Simulation summary

| Formula | Space group | System | Functional | Remark | Result | measured |
|---|---|---|---|---|---|---|
| tetragonal NaNbO3 | P4/mbm | +2% biaxial strain in the (110) plane, other dimensions held | DFT-PBE | doubtful | hole mass (harmonic mean over directions) 1.722 m_e; energy relative to the unstrained cell 11.47 meV/atom | - |
| aluminum niobate | P2$_1$/c | - | DFT-PBE | - | hole mass (harmonic mean over directions) 1.594 m_e | - |
| SnCdSSe | Pmm2 | - | PW91 | - | hole mass (harmonic mean over directions) 0.714 m_e | - |
| YScTaNbO8 | P2 | -2.4% uniaxial strain along [001] | DFT-PBEsol | - | hole mass (harmonic mean over directions) 1.817 m_e; energy relative to the unstrained cell 4.787 meV/atom; uniaxial stress, positive in tension -5.107 GPa | - |
| In2SeS | - | sheet | PBE+D3(BJ) | - | hole mass (harmonic mean over directions) 3.084 m_e; mean in-plane Young's modulus of the sheet 52.52 N/m | - |
| rutile GeO2 | P42/mnm | - | LAK | - | hole mass (harmonic mean over directions) 1.333 m_e | - |
| Ba$_3$GaPO$_7$ | P6$_3$mc | - | DFT (r2SCAN) | doubtful | hole mass (harmonic mean over directions) 1.903 m_e | - |
| Bi$_4$O$_4$Cl$_3$Br | Amm2 | under biaxial strain of +1.5% in the (001) plane | vdW-DF2 | doubtful | hole mass (harmonic mean over directions) 3.027 m_e | - |
| LiNbO3-type lithium tantalate | - | under uniaxial strain of +0.75% in the [11$\bar{2}$0] direction | DFT (r2SCAN) | doubtful | hole mass (harmonic mean over directions) 2.160 m_e | - |
| In$_5$AlAs$_6$ | P$\bar{4}$m2 | under 6 GPa | DFT (r2SCAN) | - | hole mass (harmonic mean over directions) 0.134 m_e | - |
| Ga$_7$Te$_{10}$ | R32 | under 8 GPa | DFT (LDA) | - | hole mass (harmonic mean over directions) 1.013 m_e | - |
| ScIn$_2$AlN$_4$ | C2/m | - | DFT-PBEsol | - | hole mass (harmonic mean over directions) 0.469 m_e | - |
| Bi$_2$InGaO$_6$ | P$\bar{6}$m2 | - | DFT-PBEsol | - | hole mass (harmonic mean over directions) 1.320 m_e | - |
| NaScSe$_2$O$_6$ | Pnma | [010]–[100] shear strain: +4.5% | DFT (r2SCAN) | doubtful: the cells may differ in a second way, such as a distortion that only some of them made, so their differences needn't come from the stated change | hole mass (harmonic mean over directions) 1.941 m_e; energy relative to the unstrained cell -1.169 meV/atom | - |
| Sr$_3$Hf$_2$PbO$_9$ | P$\bar{3}$m1 | - | DFT (r2SCAN) | doubtful | hole mass (harmonic mean over directions) 1.228 m_e | - |
| Pb3HfZrTiO9 | P3m1 | +2% biaxial strain in the (0001) plane | DFT (r2SCAN) | - | hole mass (harmonic mean over directions) 0.749 m_e; energy relative to the unstrained cell 9.835 meV/atom; mean in-plane stress, positive in tension 5.826 GPa | - |
| CdMnSe$_2$ | Cm | under biaxial strain of -0.8% in the (010) plane | DFT (LDA) | doubtful | hole mass (harmonic mean over directions) 0.539 m_e | - |
| HfTi$_2$Ni$_3$Sn$_3$ | Imm2 | +1.6% [001] uniaxial strain, lateral dimensions fixed | DFT-PBE | - | hole mass (harmonic mean over directions) 0.814 m_e; energy relative to the unstrained cell 2.919 meV/atom; uniaxial stress, positive in tension 3.376 GPa | - |
| rutile (titanium dioxide) | - | under 6 GPa | TASK | - | hole mass (harmonic mean over directions) 2.412 m_e | TiO2 (anatase, I41/amd) at ambient pressure: hole mass 0.8 m_e (298 K) |
| GeSi5N8 | Pm | +2% uniaxial strain along [100], other dimensions held | DFT-PBE | - | hole mass (harmonic mean over directions) 1.150 m_e; uniaxial stress, positive in tension 7.175 GPa | - |
| Ga2ScBN4 | Pm | on the lattice of Ga2AlBN4 | DFT-PBEsol | doubtful | hole mass (harmonic mean over directions) 2.506 m_e | - |
| CuMnO$_2$ | P$\bar{1}$ | under 1.5 GPa | DFT-PBE | doubtful | hole mass (harmonic mean over directions) 3.304 m_e | - |
| Li$_2$NbBiO$_6$ | R3 | under biaxial strain of +1.5% in the (0001) plane | optB88-vdW | doubtful | hole mass (harmonic mean over directions) 2.620 m_e | - |
| LiC | Immm | under biaxial strain of -2.25% in the (100) plane | DFT-PBEsol | - | hole mass (harmonic mean over directions) 1.729 m_e; energy relative to the unstrained cell 5.210 meV/atom; mean in-plane stress, positive in tension -3.393 GPa | - |
| Sr$_2$HfTiO$_6$ | Pmm2 | - | DFT-PBE | doubtful | hole mass (harmonic mean over directions) 1.391 m_e | - |
| marcasite-type osmium diantimonide | - | under uniaxial strain of +2% in the [100] direction | GLLB-SC | - | hole mass (harmonic mean over directions) 0.378 m_e | - |
| Ge$_5$STe$_4$ | Cm | under biaxial strain of +2.4% in the (001) plane | DFT (LDA) | doubtful: the gap is so narrow that the bands may be inverted | hole mass (harmonic mean over directions) 0.309 m_e | - |
| HfSi5N8 | Pm | +3.6% biaxial strain in the (001) plane, other dimensions held | GFN1-xTB (tight binding) | - | hole mass (harmonic mean over directions) 2.477 m_e; energy relative to the unstrained cell 34.57 meV/atom; mean in-plane stress, positive in tension 11.94 GPa | - |
| α-HGaO$_2$ | Pnma | - | DFT-PBEsol | doubtful | hole mass (harmonic mean over directions) 2.677 m_e | - |
| Cs$_2$CuInBr$_6$ | I4/mmm | +1.5% (110) biaxial strain, out-of-plane dimension fixed | PBE+D3 | doubtful | hole mass (harmonic mean over directions) 1.034 m_e | - |
| Mg$_2$GeSiO$_6$ | Cc | under uniaxial strain of +1.2% in the [010] direction | DFT (r2SCAN) | - | hole mass (harmonic mean over directions) 3.853 m_e; energy relative to the unstrained cell 0.483 meV/atom; uniaxial stress, positive in tension 1.370 GPa | - |
| tetragonal rutile tin dioxide | - | under uniaxial strain of -1.5% in the [001] direction | DFT-PBE | - | hole mass (harmonic mean over directions) 1.464 m_e; energy relative to the unstrained cell 2.713 meV/atom; uniaxial stress, positive in tension -4.543 GPa | - |